Calculated properties

PBEsol+D3 gives BeZnS2 (Pmn21) a formation energy of -1.01 eV atom⁻¹.
GGA-PBEsol gives a (010)-cut slab of Al2Si2O7 (thickness: approx. 12 Å, indexing: ordered cell, substitution: In for outermost Al) an ionization potential (IP) of 6.19 eV.